At the r2SCAN level, CuKSnTe2 (space group Pnma, no. 62) shows a magnetization M of 0.0 Bohr magnetons per atom. At the r2SCAN level, InNaSe2 (space group I-42d, no. 122) shows a density of 4.05 g/cm^3, an E_hull (compound itself excluded from the hull) of 9 meV/atom and a cohesive energy of 3.14 eV/atom. According to r2SCAN+rVV10, Li2Mo3Te4 (space group P-1, no. 2) (NSP calculation) has a mean atomic volume of 22 A^3/atom. According to r2SCAN+rVV10, S4Sn3 (space group P2_1, no. 4) has a magnetization M of 0.0 Bohr magnetons per atom.